Simulation summary

r²SCAN gives a (103)-oriented surface of IrOsY (space group #74) an E$_{vac}$ − E$_F$ of 4.0 eV.
r²SCAN predicts that a (001)-oriented surface of AuTi$_2$ (space group #139) has an E$_{vac}$ − E$_F$ of 4.6 eV.
r2SCAN+rVV10 gives a (20$\bar{1}$)-oriented surface of Fe$_2$Ru$_8$Si$_3$Sn$_2$Ti$_5$ (space group #12) (no spin) an E$_{vac}$ − E$_F$ of 4.3 eV.
r2SCAN+rVV10 predicts that the (0001) surface of Sn3Se4 (space group R-3m) has an E$_{vac}$ − E$_F$ of 5.3 eV.